[DFT (PBEsol)] MnNi₂ (I4₁/amd, #141), (001) slab, 16.2 Å film: average DOS within approximately ±0.2 eV of the Fermi level = 0.985 states/eV per atom, spin polarization around the Fermi energy = 35.17 %, largest atomic spin magnetic moment = 3.675 μB
[r2SCAN meta-GGA] WPtAu (P4/nmm, #129), (100) slab, 4.2 Å film (remark: doubtful): average DOS within approximately ±0.2 eV of the Fermi level = 0.640 states/eV per atom